Simulation summary

We ran r2SCAN+D4 on bismuth chloride (space group R-3) and found that its net magnetization is 0.0 Bohr magnetons per atom.